compound  space group  case  theory  remark  result
hexagonal Ge1 Ir1 La1  P6_3/mmc  (11-20) surface, 8.5 Å thick layer  hybrid DFT (HSE06)  -  N(E) within ~0.2 eV of EF 0.431 states/eV per atom
orthorhombic Ge1 Ni5  Cmmm  (010) surface, 20.7 Å thick layer  hybrid DFT (HSE06)  doubtful: the cells may be in different spin or electronic states, so their differences needn't come from the stated change  N(E) within ~0.2 eV of EF 0.268 states/eV per atom; electron spin polarization in an energy window around EF -2.43 %; maximum local spin moment 0.912 μB
orthorhombic Ni3 V1  Pmmn  (100) surface, 6.1 Å thick layer  DFT-PBEsol  -  N(E) within ~0.2 eV of EF 0.686 states/eV per atom
tetragonal Ag1 Al1 Mg6  I4/mmm  (100) surface, 8.9 Å thick layer  hybrid DFT (HSE06)  doubtful  N(E) within ~0.2 eV of EF 0.326 states/eV per atom
orthorhombic Ba1 Co2 Ga5  Immm  (010) surface, 6.9 Å thick layer  DFT-PBEsol  doubtful  N(E) within ~0.2 eV of EF 0.589 states/eV per atom
orthorhombic Mo2 Pt1 Ti3  Cmmm  (010) surface, 13.2 Å thick layer  r2SCAN+SOC  -  N(E) within ~0.2 eV of EF 0.982 states/eV per atom
tetragonal Ca1 Ga1 Pt2 Si1  P4/nmm  (100) surface, 8.3 Å thick layer  hybrid DFT (HSE06)  -  N(E) within ~0.2 eV of EF 0.378 states/eV per atom
tetragonal In1 Nb3  P4/mmm  -  DFT-PBEsol  -  N(E) within ~0.2 eV of EF 0.631 states/eV per atom
tetragonal Al1 Ir3 V2  P4/mmm  (110) surface, 7.9 Å thick layer  hybrid DFT (HSE06)  -  N(E) within ~0.2 eV of EF 0.653 states/eV per atom
rhombohedral Be6 Ni1 Zn1  R-3m  -  DFT-PBEsol  -  N(E) within ~0.2 eV of EF 0.192 states/eV per atom
orthorhombic Cu1 Pd6 Zn2  Fmmm  (100) surface, 6.0 Å thick layer  HSEsol  -  N(E) within ~0.2 eV of EF 0.239 states/eV per atom
AuAg6Zn2  -  (110) film, about 11 Å thick (on the ordered crystal's own axes), with In for the outermost Ag  DFT (r2SCAN)  -  N(E) within ~0.2 eV of EF 0.312 states/eV per atom
Au2Ag6Sb  Immm  -  DFT-PBEsol  -  N(E) within ~0.2 eV of EF 0.255 states/eV per atom
trigonal Au1 Pt2 Zn7  P3m1  (11-20) surface, 8.5 Å thick layer  DFT-PBEsol  -  N(E) within ~0.2 eV of EF 0.353 states/eV per atom
monoclinic Cs1 O3  P2_1/c  (010) surface, 9.0 Å thick layer  DFT (r2SCAN)  doubtful: the cell's symmetry or starting geometry may have kept it from a lower structure  N(E) within ~0.2 eV of EF 0.654 states/eV per atom
monoclinic Ge2 In4 Sr3  C2/m  (110) surface, 8.6 Å thick layer  hybrid DFT (HSE06)  -  N(E) within ~0.2 eV of EF 0.329 states/eV per atom
rhombohedral La1 P1 S1 Y1  R3m  (11-20) surface, 4.0 Å thick layer  hybrid DFT (HSE06)  doubtful  N(E) within ~0.2 eV of EF 0.505 states/eV per atom
tetragonal Bi4 Ni1  P4/nbm  (100) surface, 9.7 Å thick layer  DFT (r2SCAN)  -  N(E) within ~0.2 eV of EF 0.513 states/eV per atom
tetragonal Ta8 W1  I4/mmm  (100) surface, 19.6 Å thick layer  mBEEF  -  N(E) within ~0.2 eV of EF 0.997 states/eV per atom
tetragonal Mo1 N2 W2 Zr1  P4mm  (110) surface, 4.3 Å thick layer  optPBE-vdW  doubtful  N(E) within ~0.2 eV of EF 0.920 states/eV per atom
tetragonal Cu2 La4 O1  I4/mmm  -  hybrid DFT (HSE06)  -  N(E) within ~0.2 eV of EF 0.699 states/eV per atom
Mg2La3In  P4/mmm  (110) surface, 11.0 Å film  r2SCAN+rVV10  -  N(E) within ~0.2 eV of EF 1.034 states/eV per atom
tetragonal Ir1 V8  I4/mmm  (110) surface, 12.6 Å thick layer  DFT-PBEsol  -  N(E) within ~0.2 eV of EF 1.100 states/eV per atom
ReB2-type RuB2  -  -  DFT (LDA)  -  N(E) within ~0.2 eV of EF 0.378 states/eV per atom